formula & space group & system & method & result \\
\hline
K$_2$PdC$_2$ & P$\bar{3}$m1 & - & a calculation of effective masses (r2SCAN on HSE06's structure, without spin-orbit coupling) & magnitude of the exchange splitting of the conduction band edge 0.00 eV; vertical energy gap from the conduction band edge to the next band up 1.52 eV; closest approach in energy of the top valence band to the next lower band around the VBM 0.00 eV; minimum eigenvalue of the hole effective-mass tensor 0.28 m0; depth of the highest opposite-spin valence state below the valence band maximum 0.00 eV; energy separation to the next band at the valence band maximum 0.00 eV \\
Mn$_3$Pd$_5$ & Cmmm & (110) slab & r2SCAN & workfunction 4.18 eV \\
Bi6NbO12 & R-3 & - & r2SCAN & density 8.78 g/cm³; formation energy ΔE$_{cp}$ relative to the most competing phases 47 meV per atom; energy of cohesion 4.39 eV per atom; DOS at E$_F$ 0.50 per eV per atom \\
Cu2InGaS4 & I-4 & temperature: 300 & Boltzmann equation in PET-MAD, on a structure that the potential relaxed and DFT didn't & mean phonon thermal conductivity κ$_{ph}$ at 300 K from the Peierls-Boltzmann equation with a learned interatomic potential 5.44 W/mK; BTE-calculated κ$_{latt}$ in the direction of easiest heat flow at 300 K (ML interatomic potential) 5.52 W/mK; lattice thermal conductivity along the least conductive direction at 300 K (BTE, machine-learned potential) 5.40 W/mK; lattice thermal conductivity anisotropy ratio κ$_{max}$/κ$_{min}$ at 300 K (BTE, machine-learned potential) 1.02; isotopically pure mean κ$_L$ at 300 K (MLIP, BTE) 5.46 W/mK; phonon ⟨Γ/ω⟩ at 300 K (MLIP, BTE) 3.12 % \\